r²SCAN+SOC predicts that Ca3Si2P4 (P21/c, monoclinic) (remark: The undoped crystal's own electrons and holes change the coefficient by 10 μV/K or more up to 10¹⁸ per cm³ at 900 K, and the second set's often at heavier doping and lower temperature too. Those values hang on the gap, and on giving electrons and holes the same relaxation time. r2SCAN usually makes a gap too narrow. HSE06 gives these bands a gap of 1.52 eV) has a undoped conductivity over relaxation time (600 K) of 0.00011 ×10¹⁸ per Ω m s and a undoped conductivity over relaxation time (900 K) of 0.0075 ×10¹⁸ per Ω m s. HSE06+SOC gives monoclinic CoAs2 a undoped conductivity over relaxation time (third, 300 K) of 0.0059 ×10¹⁸ per Ω m s, a undoped conductivity over relaxation time (third, 600 K) of 0.34 ×10¹⁸ per Ω m s and a undoped conductivity over relaxation time (third, 900 K) of 1.8 ×10¹⁸ per Ω m s.